Fe4CoGa (space group P4/mmm), Zn(Ga) defect, site fraction 1/4; PBEsol (remark: doubtful); total spin moment per cell 42.17 μ_B
Sc2Fe3RuC2P2 (space group Cm); vdW-DF2 (remark: doubtful: it includes the strain energy of another functional's geometry); formation energy referenced to the Cmcm phases of ScFe2CP and ScRu2CP 11.29 meV per atom
Pd6BiO8 (space group Fm-3m), neutral Pd vacancy, 30-atom cell; MS1; density of states N(E) averaged over approximately EF ± 0.4 eV 0.307 states/eV per atom
TaNbW2 (space group F-43m); SevenNet-l3i5 (machine-learned potential); heat of formation -0.11 eV atom⁻¹
Cs2AgAuF6 (space group I4/mmm); OFR2; hole effective mass (harmonic mean over directions) 1.233 m_e
ScNiSn (space group P-62m); r2SCAN; heat of formation -0.66 eV atom⁻¹
ZrTiNi2InSb (space group Fdd2); HSE06; calculated Eg 0.57 eV
ZrPdIn5 (space group P4/mmm), neutral In(i) defect, 28-atom supercell; HSE12s; density of states N(E) averaged over approximately EF ± 0.4 eV 0.424 states/eV per atom
ScAlTe3 (space group R-3); SCAN+rVV10; cell volume per atom 28.2 Å3/atom
Cr2Se2ClI (space group Pmm2); HSE06; magnetic moment 1.00 μ_B/atom
In4GaP4As(100) slab (space group I-4m2), 8.2 Å thick film; r2SCAN; calculated lowest direct bandgap 1.442 eV
ScNi2AsO6 (space group R3), Cd(Sc) defect, site fraction 1/4; PBEsol; total spin moment per cell 1 μ_B; maximum site-projected spin moment 1.412 μ_B